Compound & Case & Functional & Result \\
\hline
second transition state for Si–Ge bond cleavage in Si(GeH3)(OH)2-GeH3 (SiGe cluster model) by HF in aqueous solution & 1 further explicit water, etchant at 1 mol/L, associative path; at this point: Si-Ge breaks and H transfer & B3LYP-D4/C-PCM & distance between the central Si and the leaving Ge 3.324 Å; magnitude of the imaginary wavenumber 67 cm^-1 \\
TS4 for the aqueous cleavage of the Si-Ge bond in the SiF3-Ge(SiH3)3 cluster model of SiGe by F⁻ & 3 further explicit waters, etchant at 1 mol/L, associative path; at this point: H transfer & B3LYP-D4/C-PCM & distance between the central Si and the leaving Ge 5.270 Å; magnitude of the imaginary wavenumber 364 cm^-1 \\
1st TS for Si-Ge cleavage with HF2⁻(aq) as the etching species and the Si(GeH3)(OH)2-GeH3 cluster standing in for SiGe & 1 further explicit water, etchant at 1 mol/L, associative path; at this point: Si-F forms & B3LYP-D4/C-PCM & distance between the central Si and the leaving Ge 2.393 Å; magnitude of the imaginary wavenumber 92 cm^-1; d(Si–F) of the forming bond 2.265 Å; entering group–reaction centre–leaving group angle 79 ° \\
second transition state in the aqueous oxidation of the Si-Ge bond of SiH2(OH)-GeH3 (a cluster model of SiGe) by H2O2 with F⁻ & 3 further explicit waters, etchant at 1 mol/L, its parts already together, multistep oxidation; at this point: 2 H transfers & B3LYP-D4/C-PCM & distance between the central Si and the leaving Ge 2.413 Å; magnitude of the imaginary wavenumber 766 cm^-1 \\
first intermediate in the aqueous cleavage of the Si-Ge bond of Si(OH)-Ge at a corner of a ten-atom cage cut from silicon and capped with H, as on a (111) face, with Si elsewhere (a cluster model of SiGe) by HF2⁻ & 3 further explicit waters, etchant at 1 mol/L, associative path; at this point: adduct & B3LYP-D4/C-PCM & distance between the central Si and the leaving Ge 2.596 Å; d(Si–F) of the new bond 1.798 Å; ∠(new bond, bond to LG) 176 ° \\